formula  symmetry  functional  result
Ag<sub>8</sub>Ca<sub>3</sub>Sn  R3m, #160  r²SCAN  3d-projected local density of states at the Fermi level per eV per calcium atom 0.30; 4d-projected local density of states at the Fermi level per eV per silver atom 0.032; 5s-projected local density of states at the Fermi level per eV per tin atom 0.041; 5p-projected local density of states at the Fermi level per eV per tin atom 0.46
Ti2TeSe  P21/c  r²SCAN  E<sub>f</sub> -1.01 eV/atom